Calculated properties

crystal  space group  case  functional  remark  result
Rb2Pt3S4  Fmmm  conduction electrons  r²SCAN+SOC  -  maximum S²σ/τ at 300 K 18 ×10¹⁰ W/(m K² s); maximum S²σ/τ at 600 K 33 ×10¹⁰ W/(m K² s); maximum S²σ/τ at 900 K 37 ×10¹⁰ W/(m K² s)
YBi12O20  I23  -  DFT-r2SCAN  has imaginary modes  wavenumber of the most imaginary phonon mode -33 cm⁻¹
NiAl2GeO6  R3  -  r²SCAN+U  without LO-TO splitting  highest phonon wavenumber at q = 0 (without LO–TO splitting) 737 cm⁻¹
NaCo(SO4)F·2H2O  P21/m  -  r²SCAN+U  -  formation energy from the elements -1.59 eV/atom